Computed values

DFT (PBEsol) gives In4S2Te3Se (P1) a volume of 31.1 Å³ per atom. SG4 gives LaInSb2Te6 (Imm2) a computed band gap of 0.00 eV. SevenNet-l3i5 (machine-learned potential) predicts that B4PAs2Sb (R3m) has a formation energy of 0.01 eV per atom. r2SCAN meta-GGA gives Ga3AlN2P2 (Cmm2) a formation energy of -0.47 eV per atom. r2SCAN meta-GGA gives Br5ClNa2Ru (I4mm) a formation energy of -1.10 eV per atom. Experiment gives BaY2O4 (orthorhombic, Pnma) a Young's modulus of 108 GPa. DFT (PBEsol) predicts that barium yttrium oxide (Fd-3m) has a hole mass (harmonic mean over directions) of 1.380 m_e, a shear modulus (Hill average) of 34.02 GPa, a Young's modulus (Hill average) of 92.73 GPa, an elastic constant C11 of 139.9 GPa and an elastic constant C12 of 99.09 GPa. SevenNet-0 (machine-learned potential) predicts that AgAlCu (Fmmm) has a volume of 15.6 Å³ per atom. DFT-LDA predicts that Au4V (I4/mmm) (+3% biaxial strain in the (001) plane, other dimensions held) has a computed band gap of 0.00 eV. r2SCAN meta-GGA gives CuInSrZn2 (Imm2) a formation energy of -0.24 eV per atom. r2SCAN meta-GGA predicts that ordered AlP0.4As0.6 (I-4m2) (+1% biaxial strain in the (110) plane) has a lowest optical phonon at the zone centre (negative if imaginary) of 81.74 cm⁻¹, a mean electronic relative permittivity of 7.879 and a long-wavelength refractive index (mean over directions) of 2.807. DFT-LDA predicts that ordered In0.25Ga0.75P (P3m1) (-2.4% biaxial strain in the (10-10) plane) has a volume of 20.5 Å³ per atom. WC predicts that CoGaIrSc (F-43m) has a lowest optical phonon at the zone centre (negative if imaginary) of 177.2 cm⁻¹.